Calculated properties

aqueous [NiF2(OH)(H2O)3]⁻, distorted octahedral, triplet | ωB97M-V/SMD//B3LYP-D4 with no outer waters | Wiberg bond order from Ni to F 0.20 | Wiberg bond order from Ni to hydroxide 0.25 | lowest Wiberg bond order from Ni to water 0.11 | highest Wiberg bond order from Ni to water 0.13
[NiF2(H2O)4] dissolved in water, spin-1 octahedral complex | ωB97M-V/SMD//B3LYP-D4 with no outer waters | Wiberg bond order from Ni to F 0.21 | Wiberg bond order from Ni to water 0.14